SevenNet-l3i5 (machine-learned potential) run on MgCdZn2S4 in R3m (remark: without LO-TO splitting) finished: ω_max(Γ) = 362 cm⁻¹
r²SCAN+rVV10 run on nickel phosphorus triselenide in C2/m, +2.4% (001) biaxial strain (remark: not the ground state; without LO-TO splitting) finished: ω_max(Γ) = 507 cm⁻¹
DFT-PBEsol run on Sc4Mo4Sn3Ge in I4mm, on the lattice of Sc4Nb4Sn3Ge (remark: without LO-TO splitting) finished: ω_max(Γ) = 238 cm⁻¹
EAM (force field) run on Ag10PtAu in Fmmm, -1.5% (100) biaxial strain (remark: without LO-TO splitting) finished: ω_max(Γ) = 185 cm⁻¹